Calculated properties

| Compound | System | Theory | Remark | Result |
|---|---|---|---|---|
| methylated amorphous SiO2 (a model of SiOCH), with 2.8 Si-CH3 and 1.4 OH per nm² | reaction O-H* + Si(OH)(OtBu)3 → O-Si(OH)(OtBu)2* + tBuOH (Si(OH)(OtBu)3 = tris(tert-butoxy)(hydroxy)silane), 1.45 nm² cell, gas at 10 Pa | transition-state theory on rev-vdW-DF2//r2SCAN+rVV10 | this method missed its lab check on sticking probabilities; one patch of a glass that a learned potential made; the slab may have a lower form | k_B T² d ln k/dT for the reaction from the adsorbed state at 250 °C 1.11 eV; log10 of the first-order rate constant for reaction of the adsorbed species, in s⁻¹, at 250 °C 1.1; log10 of the rate constant of the reverse reaction in s⁻¹ at 250 °C 1.8; log10 of the reaction probability at 250 °C -10.3 |
| amorphous Al2O3 with 7.2 OH per nm² | C atom (bonded to 2 H, C and Si) of intact adsorbed Si(nPr)Cl3, coverage 0.90 per nm² | r2SCAN ΔSCF on r2SCAN+rVV10 geometries | its lab check passed, but had no case like this; one small patch, and a learned potential made the glass; the surface is metastable, as it has a lower form; at best metastable, as a reacted form is lower; a bond of the surface opens | carbon 1s ionisation energy referred to the adsorbate-free surface's vacuum level after calibration against a single measured line 289.28 eV |
| clean C54-TiSi2(001) | C atom (bonded to H and 2 C; one of 5 alike) of intact adsorbed aniline, coverage 0.64 per nm² | RPBE ΔSCF on r2SCAN+rVV10 geometries | not checked against measurements; the thin slab distorts; the surface is metastable, as it has a lower form; a bond of the surface opens | ΔE_B(C 1s) with Φ of the adsorbate-free surface added, referenced to the C site in gaseous PhNH2 bonded to H and 2 C at heavy-atom distances of 1.39 and 1.40 Å -1.45 eV |
| adsorbed Si atom on Si-terminated HfSi(110) (FeB structure) | top atoms shifted to the lowest form found in the cut's own cell | DFT-PBEsol | not checked against measurements | effective energy of formation at 300 °C with respect to the bulk stoichiometric crystal 0.23 eV |
| amorphous InGaZnO4 | Zn atom (bonded to 4 O; to 5 O without the defect; 3.88 Å from the defect) at an O vacancy (charge +2; the missing O was bonded to 1 In, 1 Ga and 1 Zn; nearest metals In at 2.2 Å, Ga at 2.4 Å, Zn at 2.7 Å, Zn at 2.8 Å and In at 3.2 Å) | DFT-r2SCAN | not checked against measurements; a learned potential made the glass; without the cell's charged background, about 0.2 eV higher per unit of positive charge; with the core hole its sign may differ | initial-state ΔBE(Zn 1s) vs. the Zn mean in the defect-free film 0.05 eV; change in the atom's initial-state Zn 1s binding energy on introducing the defect 0.16 eV |
| F on O's site in amorphous In-Zn oxide (In:Zn = 1:1) | at an O site originally bonded to Zn at 1.97 Å, Zn at 1.98 Å, Zn at 2.02 Å, In at 2.21 Å, Fermi level at the conduction band minimum, against ½F2 and ½O2 | DFT-HSE06 | a learned potential made the glass; not checked against measurements; one site in one model | E_form, charge state +1 -1.59 eV |
| wurtzite GaN doped with 16.7% B on the cation sites | (0001) film at -1% biaxial strain, one quasi-random Ga40B8N48 cell, single domain | DFT-r2SCAN | not checked against measurements; functionals disagree widely | piezoelectric constant e33 -0.05 C m⁻² |
| wurtzite AlN doped with 8.33% Sc on the cation sites | (0001) film at +2% biaxial strain, one quasi-random Al44Sc4N48 cell, lowest unconstrained path found for polarization reversal in 48 formula units | DFT-PBEsol | not checked against measurements | ΔE_sw (switching barrier) 72.5 meV per formula unit |